Formula; Symmetry; System; Functional; Enthalpy of mixing [meV/atom]; Interaction parameter Ω [eV per shared site]; ρ [g/cm3]; Deviation from Vegard's law, (V − V_Vegard)/V_Vegard [%]
Hf₂.₅Y₂.₅Ge₄; No. 62; randomly substituted solid solution; r2SCAN meta-GGA; 82.4; 0.593; 8.33; -0.5